{"formula": "interstitial H in amorphous Sn-Zn oxide (Sn:Zn = 1:2)", "xc": "HSE06", "remark": "a learned potential made the glass; not checked against measurements; the RPA puts such levels lower in energy", "σ[ε(+1/-1)] across samples (lowest-energy site for each q, only the hydride for q = -1) [eV]": 0.09}
{"formula": "H_int in a-InGaSnZnO, In:Ga:Sn:Zn = 2:1:1:2", "xc": "HISS", "remark": "a learned potential made the glass; not checked against measurements; some of its traps are shallow in r2SCAN, and may ionise in a larger cell", "SD over samples of the (+1/-1) charge-transition level between the most stable sites of each charge [eV]": 0.23}